Simulation summary

* trirutile Ta<sub>2</sub>ZnO<sub>6</sub>, C substituting for O (site 1 of 2), 4.17% C substitution: DFT (PBEsol) (remark: doubtful: two programs disagree under PBEsol) highest spin magnetic moment among all atomic sites 0.938 μ_B
* lithium niobate-type TiMgO<sub>3</sub>, (11-20) slab, 5.1-Å-thick slab: vdW-DF3-opt1 E<sub>vac</sub> − E<sub>VBM</sub> 6.87 eV
* Zn<sub>2</sub>SnCdO<sub>4</sub> (Pm), In substituting for Cd, 1 out of 4: r2SCAN+rVV10 (remark: doubtful: the moment doesn't fit the electron count, so bands are partly filled on this k-mesh) calculated largest spacing between adjacent energy levels near the Fermi level 0.424 eV, calculated energy gap between occupied and unoccupied states 0.000 eV
* Sr2Rh4Sn3Bi (P-4m2), neutral Sn-on-Rh antisite (site 2 of 3), 30-atom cell, from the pure elements: DFT-LDA (remark: doubtful: it includes the strain energy of another functional's geometry) formation energy E<sub>f</sub> 0.74 eV
* InCu<sub>4</sub>Y (F-43m), Al substituting for In, 1 out of 4: DFT (PBEsol) calculated energy gap between occupied and unoccupied states 0.000 eV
* Fe13Ge3 (Pm-3m): DFT (r2SCAN) density of states within about 0.4 eV of the Fermi energy 0.667 states/eV per atom, spin polarization ratio near the Fermi energy -42.27 %, highest spin magnetic moment among all atomic sites 2.761 μ_B
* LiNbO3-type TaLiO<sub>3</sub>: HSEsol calculated largest spacing between adjacent energy levels near the Fermi level 5.359 eV, calculated energy gap between occupied and unoccupied states 5.359 eV; vs lab value: band gap 4.7 eV
* Zn<sub>2</sub>HgMgS<sub>4</sub> (R3m), (11-20) slab, 5.9-Å-thick slab: DFT-LDA (remark: doubtful: it includes the strain energy of another functional's geometry) surface energy σ 0.61 J m-2
* ZnCd<sub>3</sub>S<sub>3</sub>Te (P3m1), neutral antisite Te on the S sublattice (next to 4 Cd), 32 atoms/cell: mBEEF calculated largest spacing between adjacent energy levels near the Fermi level 0.474 eV, calculated energy gap between occupied and unoccupied states 0.474 eV
* BeCd2O3 (Cmc21): DD-RSH-CAM calculated largest spacing between adjacent energy levels near the Fermi level 3.292 eV, calculated energy gap between occupied and unoccupied states 3.292 eV
* In3PAsSb (P-4m2), neutral In-on-As antisite, 24-atom cell: DFT-LDA highest spin magnetic moment among all atomic sites 0.000 μ_B
* Ag<sub>4</sub>Pd<sub>5</sub>Mg (P4/mmm), (101) slab, 6.2-Å-thick slab: DFT (r2SCAN) density of states within about 0.2 eV of the Fermi energy 0.370 states/eV per atom
* Cu<sub>2</sub>La<sub>2</sub>O<sub>5</sub> (Pbam), Ta substituting for Cu, 1 out of 8: r2SCAN-L (remark: doubtful: it includes the strain energy of another functional's geometry) energy of substitution -5.32 eV
* AlMo<sub>2</sub>Ti<sub>3</sub> (P4/mmm): DFT (r2SCAN) density of states within about 0.4 eV of the Fermi energy 0.973 states/eV per atom
* ScIn2Al2N5 (Imm2), Cd substituting for Al, 1 in 10: r2SCAN+rVV10 total magnetic moment per cell 1 μ_B, highest spin magnetic moment among all atomic sites 0.455 μ_B
* NiCo<sub>5</sub>Mn<sub>6</sub> (Immm), (001) slab, 6.0-Å-thick slab: BEEF-vdW work function 4.83 eV
* Ga<sub>4</sub>ZnAs<sub>4</sub>S (R3m), (11-20) slab, 6.0-Å-thick slab: DFT (PBEsol) electron affinity χ 4.77 eV
* Bi<sub>2</sub>Sn<sub>4</sub>P (R-3m): MACE-MPA-0 (machine-learned potential) average volume per atom 29.3 Å^3/atom
* Al<sub>5</sub>Ni<sub>2</sub>CoRu<sub>2</sub> (P4mm), neutral Ni-site vacancy (14-fold site), 40-atom simulation cell, with respect to the elemental phases: OFR2 (remark: doubtful: it includes the strain energy of another functional's geometry) formation energy E<sub>f</sub> 1.52 eV
* Sn<sub>4</sub>Au<sub>4</sub>Cu<sub>3</sub>Ag (C2/m), (010) slab, 19.6-Å-thick slab: DFT (PBEsol) (remark: doubtful: the k-mesh, or the interpolation on it, may be too coarse) density of states within about 0.2 eV of the Fermi energy 0.414 states/eV per atom
* Pd<sub>2</sub>ZrSi<sub>2</sub> (I4/mmm), neutral N interstitial defect, 25-atom simulation cell, with respect to the elemental phases: DFT (r2SCAN) formation energy E<sub>f</sub> 0.47 eV
* AlPtMg<sub>2</sub> (P6<sub>3</sub>/mmc): PET-OMAD-S (machine-learned potential) E<sub>f</sub> -0.68 eV/atom
* W<sub>2</sub>TaS<sub>4</sub>Se<sub>2</sub> (Cm): DFT-LDA density of states within about 0.4 eV of the Fermi energy 0.310 states/eV per atom
* MoZrHf, (100) surface slab, thickness ≈ 8 Å, Nb substituted for the outermost Zr: HISS calculated bandgap energy 0.00 eV